First-principles data

With RPBE on r2SCAN geometries, we obtain for a vanadium dopant on an Al site in tetragonal Al3Nb in No. 139 (lowest-energy inequivalent site, rich limits bounded by the elemental phases or spontaneous vacancy formation, competing compounds not considered) (remark: not checked against measurements) a solution energy (Nb-rich, V from bulk V) of 0.69 eV and a solution energy (Al-rich, V from bulk V) of 1.25 eV.
Calculations on Ge-substituted BAs (F-43m, B-site dopant fraction 3.12%, dopant concentration 1.1×10²¹ cm⁻³) (periodically repeated neutral dopants, lattice constants fixed at the undoped r2SCAN values, no SOC) with HSE06 on r2SCAN geometries (remark: this method missed its lab check) yield a calculated change in the band gap on doping (between the host-like band edges) of -0.104 eV.
With r2SCAN on r2SCAN+rVV10 geometries, we obtain for a C atom (bonded to O and Co; one of 5 alike) of intact adsorbed dicobalt hexacarbonyl tert-butylacetylene on p(2×2) asymmetric-dimer reconstruction of clean Ge(100) (θ = 0.78 nm⁻²) (remark: partly dissociated, with a bond stretched by over 18%; less sure, as electrons probably drifted into a level that the hole pulls down) a Bader charge of C (with the core hole, counting its charge) of 0.45 e and an adsorbate's gain of Bader electrons with the core hole (which overstates the charge transfer) of 0.36.
Calculations on interstitial N in Zn2SnO4 in P4122 with DFT (r2SCAN) yield a distance from the N atom to its nearest neighbour, O (charge +3) of 1.27 Å, a distance from the N atom to its nearest neighbour, O (charge +2) of 1.33 Å, a distance from the N atom to its nearest neighbour, O (charge +1) of 1.23 Å, a distance from the N atom to its nearest neighbour, O (charge 0) of 1.33 Å and a distance from the N atom to its nearest neighbour, O (charge -1) of 1.46 Å.
Calculations on a C atom (bonded to 3 H and C; one of 2 alike) of intact adsorbed acetylacetone (enol) on pristine Cu(111) (θ = 1.14 nm⁻²) with RPBE ΔSCF on r2SCAN+rVV10 geometries (remark: not checked against measurements) yield a core-level C 1s binding-energy shift (relative to C bonded to 3 H and C in gaseous Hacac, a mean over 2 such atoms, after adding the adsorbate-free surface's work function) of -1.38 eV.
With r2SCAN ΔSCF on r2SCAN+rVV10 geometries, we obtain for a C atom (bonded to 2 H, C and Ga; one of 2 alike) of intact adsorbed GaEt3 on bare cubic TaN(100), distorted (coverage 0.65 per nm²) (remark: not checked against measurements; the thin slab distorts; the surface is metastable, as it has a lower form; the slab is probably too thin, so it may be 0.4 eV off; the hole is probably overscreened in this small cell) a core-level C 1s binding-energy shift (relative to C bonded to 2 H, C and Ga in gaseous GaEt3, after adding the adsorbate-free surface's work function) of -1.46 eV and a final-state (screening) part of the C 1s shift (relative to C bonded to 2 H, C and Ga in gaseous GaEt3, after adding the adsorbate-free surface's work function) of -1.62 eV.
With rev-vdW-DF2, we obtain for cyclo[CH(SiH2)CHCHCHCH]* → cyclo[CH(SiH)CHCHCHCH]* + H* on the Si-terminated (110) surface of Mo5Si3 (remark: not checked against measurements) a reaction energy (each species adsorbed separately) of -0.05 eV.
With DD-r2SCAN, we obtain for Rh_Ge in argutite (GeO2) (μ_tot(q = 0) = 1 μB, μ_tot(q = -1) = 0 μB) a transition level above valence band (0/-1) of 2.41 eV and a transition level below conduction band (0/-1) of 2.59 eV.
Calculations on the reaction 2 MoOCl4(g) + B2H6(g) → Mo(s) + MoO2Cl2(g) + 2 BCl3(g) + 3 H2(g) with r2SCAN+rVV10//rev-vdW-DF2 (remark: this method missed its lab check, putting depositions too far uphill) yield an electronic reaction energy of -1.61 eV, a reaction free energy with each gas at 1 bar (200 °C) of -3.75 eV, a reaction free energy with each gas at 1 bar (300 °C) of -4.11 eV and a reaction free energy with each gas at 1 bar (400 °C) of -4.48 eV.
Calculations on an O atom (bonded to 3 In and 1 Zn at 1.95 to 2.21 Å) in amorphous 3:1:1 indium-gallium-zinc oxide (no defects, quench #6) with LAK on r2SCAN geometries (remark: such values missed their lab check; a learned potential made the glass) yield a quadrupole coupling C_Q of ¹⁷O of -1.47 MHz.
With rev-vdW-DF2, we obtain for the band of the C-H stretch of CH bonded to two C and Ir (the higher in wavenumber of 2 such; 4 modes per cell) at the reacting site after the step RuCp2 → Ru(C5H5)* + C5H5* on bare Ir(111) surface (A_cell = 1.0 nm²) (remark: the product may have lower forms) a mean length of the stretching bonds of 1.092 Å.
Calculations on C on B's site next to a vacancy of B in BN in F-43m (charge -2, Cs symmetry) with HSE06 at r2SCAN's lattice yield a bond length C-N (the shortest at the defect) of 1.395 Å.
With DFT (r2SCAN), we obtain for cleavage on the (311) plane of Pt in Fm-3m (cut between atomic planes 1.19 Å apart) (remark: a lower, probably false magnetic state was set aside) a density of broken bonds of 54.4 per nm² and a longitudinal elastic stiffness along the plane's normal of 333 GPa.
With PBEsol on HSE06 geometries, we obtain for Ca on Zr's site in monoclinic ZrO2 in P21/c (charge -1, spin 1/2, about C1 symmetry, nucleus: Zr with 7 O at 2.03 to 2.31 Å, 4.55 Å from the atom with the most spin) (remark: this charge is never the stable one; the isotropic part is numerically unsure by about 3 MHz; the isotropic part lacks core polarization) an isotropic ⁹¹Zr hyperfine coupling a of 0.45 MHz.
With LAK on r2SCAN geometries, we obtain for an O atom (bonded to 2 In and 2 Zn at 1.96 to 2.19 Å) in amorphous oxide of In and Zn in the atomic ratio 1:1 (no defects, quench #7) (remark: such values missed their lab check; a learned potential made the glass) a quadrupole coupling C_Q of ¹⁷O of -2.26 MHz.
With PBEsol ΔSCF on r2SCAN+rVV10 geometries, we obtain for an N atom (in C12H30HfN3; bonded to 2 C and Hf, and to Hf of the surface; one of 2 alike) of the adsorbed product of the step O-H* + Hf(NEt2)4 → O-Hf(NEt2)3* + HNEt2 on hydroxylated (-111) surface of monoclinic HfO2 with 2.3 terminal and 2.3 bridging OH groups per nm² (θ = 0.76 nm⁻²) (remark: not checked against measurements; the product may have lower forms) a core-level N 1s binding-energy shift (relative to N bonded to 2 C and Hf in gaseous Hf(NEt2)4) of 0.27 eV.
Calculations on an O atom (bonded to 1 H at 0.96 Å, 1 Al at 1.90 Å and 1 In at 2.26 Å; bonded to the added H; 1.2 Å into the amorphous Al2O3 from the interface) at an O vacancy with added 2 H (charge +2; 0.1 Å into the amorphous Al2O3 from the interface) in a stack of a-Al2O3 on a-InGaZn4O7 with HSE06 ΔSCF (remark: atoms' shifts narrowly missed their lab check; one small model of the interface; includes a wider rearrangement of the stack; atoms move off their sites) yield a core-level O 1s binding-energy shift (relative to the mean line inside the amorphous Al2O3 without the defect) of 1.58 eV.
Calculations on the reaction O-Co(C5H5)* + HCOOH → O-Co(O2CH)* + CpH (co-reactant's ligand exchange; following O-H* + CoCp2 → O-Co(C5H5)* + CpH; the grafted Co is bonded to one O and one OH of the surface) on α-cristobalite SiO2(101) surface with a single-silanol density of 4.9 nm⁻² (lateral cell area of 1.63 nm²) with rev-vdW-DF2//r2SCAN+rVV10 (remark: not checked against measurements; the reference surface isn't in its lowest form) yield a desorption energy of the gaseous product of 0.58 eV.
With HISS, we obtain for Fe on Ga's site next to interstitial H in beta-Ga2O3 in C2/m (on the Ga site with 6 O neighbours at a mean 2.00 Å, net spin 4 μB at charge +2 and 5 μB at charge +1) (remark: the pair isn't bound at some charges; such values missed their lab check) an emission width at 0 K (electron capture at charge +2) of 0.67 eV.
Calculations on Ag_Sn in cassiterite (SnO2) (defect charge 0, spin quantum number 1/2, local symmetry approx. C2h) with PBEsol on HSE06 geometries yield a net spin on all the Ag atoms of 0.32 electrons, a net spin on all the O atoms of 0.67 electrons and a net spin on all the Sn atoms of 0.01 electrons.
With HISS, we obtain for the •Si≡O3 defect near the interface of SiO2 on Si-strained Si0.75Ge0.25(001) (3.6 Å into the amorphous SiO2 from interface 2, total charge 0, reaction: Si-H + NH3 → Si-NH2 + H2) (remark: one path at one site in one model; an end point may not be fully relaxed; the reactants have a lower arrangement; not checked against measurements) an energy of the initial state relative to the neutral passivated site alone and NH3 in the gas of 0.15 eV.
With rev-vdW-DF2, we obtain for SiFI adsorbed on Mo/Si-terminated tetragonal MoSi2(110) (remark: some starts fell apart, so it may be short-lived) a shortest bond from adsorbate Si to surface Mo of 2.39 Å, a shortest bond from adsorbate Si to surface Si of 2.70 Å, a shortest bond from adsorbate I to surface Mo of 2.90 Å, a F-Si bond length within the adsorbate of 1.62 Å and a Si-I bond length within the adsorbate of 2.69 Å.
Calculations on GaSb in F-43m (in shear on (001) along [100], other stresses relaxed) with DFT (r2SCAN) yield a volume change (at 21% shear strain) of 0.3 %, a volume change (at 24.5% shear strain) of -0.1 %, a volume change (at 28% shear strain) of -0.9 % and a volume change (at 31.5% shear strain) of -2.4 %.
With r2SCAN+rVV10//rev-vdW-DF2, we obtain for the reaction Ni(acac)2* + H* → Ni(acac)* + Hacac* on Al-terminated NiAl(100) (Hacac: acetylacetone (enol), acac: acetylacetonate) (remark: this method puts whole depositions too far uphill) a reaction energy (each species adsorbed separately) of 0.09 eV.
Calculations on the reaction Rh(EtCp)(chd)* → Rh(cyclo[CH2CHCHCHCHCH])(EtCp)* + H* on Rh(100) (chd: 1,3-cyclohexadiene) with RPBE//rev-vdW-DF2 (remark: a lower path, on which other bonds change too, may exist; the reactant is unbound in this method, so this means little) yield an activation barrier from the adsorbed reactant of 0.85 eV.
With DFT (r2SCAN), we obtain for Os_Hf in hexagonal HfB2 in No. 191 (element-rich limits at μ_i = μ_i(pure element) or where a vacancy formation energy reaches zero, other compounds neglected) (remark: not checked against measurements; may not be converged with the cell's size) a solution energy (Hf-rich, Os from bulk Os) of 5.50 eV and a solution energy (B-rich, Os from bulk Os) of 2.29 eV.
Calculations on the reaction Ru(C6H6)(tmm)* → Ru(CH2C(CH)CH2)(C6H6)* + H* on Ru(0001) precovered with 3.1 tmm per nm² (1.59 nm² cell, tmm: trimethylenemethane) with RPBE//rev-vdW-DF2 (remark: it binds differently on the clean surface) yield an energy of the transition state less that on the clean surface, both relative to the gas of 2.97 eV.
Calculations on Li_Al-Be_Al in AlN (charge -1, spin 1, about C1 symmetry, nucleus: Al with 4 N at 1.88 to 1.89 Å, 1.89 Å from the atom with the most spin) with PBEsol on HSE06 geometries yield a quadrupole coupling eQVzz/h of ²⁷Al of -2.84 MHz and a net spin on the atom (in its Voronoi cell) of 0.003 electrons.
Calculations on the etch step (*Si)(*SiH)SiBr2 + HBr(g) → (*SiH)SiBr3 + *SiH (HBr breaking the Si-Si back bond; once the site has reacted with 1 HBr) on H-Si(110) surface with each top Si atom singly terminated (1.25 nm² slab model) with r2SCAN+rVV10 (remark: its k-points omit Γ, so the gap may be too wide) yield a calculated gap of the thin slab with its surface states (before the step) of 1.99 eV, a calculated gap of the thin slab with its surface states (at the transition state) of 1.40 eV and a calculated gap of the thin slab with its surface states (with the products adsorbed) of 2.10 eV.
Calculations on the first transition state in the aqueous cleavage of the Si-C bond of Si(OH)F2-CH3 (a cluster model of a low-k organosilicate) by water (helped by ethylenediamine) (3 further explicit waters, etchant at 1 mol/L, associative path; at this point: Si-O forms and 2 H transfers) with ωB97M-V/SMD//B3LYP-D4 yield a Si-C Wiberg bond order (bond to the leaving group) of 0.80, an intrinsic atomic orbital charge on the central Si of 1.89 e, an intrinsic atomic orbital charge on the leaving C of -0.94 e and a Si-O Wiberg bond order (forming bond) of 0.23.
Calculations on the ligand transfer F* + Ga(NMe2)3 → NMe2* + GaF(NMe2)2, which hands NMe2 to a top Li atom (originally bonded to 5 F) on LiF (100) (A = 1.18 nm² per surface cell) with ωB97M-V//r2SCAN+rVV10 (remark: r2SCAN+rVV10 missed its lab check on barriers; a higher saddle may lie on the way; a lower path may exist; no saddle was found; the product has a lower form) yield an overall barrier (largest rise from any state to a later one, desorption included) of 4.26 eV.
With DFT (r2SCAN), we obtain for N hopping between interstitial positions in trigonal Al3Ni2 in No. 164 (rate-limiting transition state for 3D diffusion, N with 2 Ni and 4 Al neighbors) a Bader charge of N of -2.15 e and a Bader volume of N of 12.7 Å³.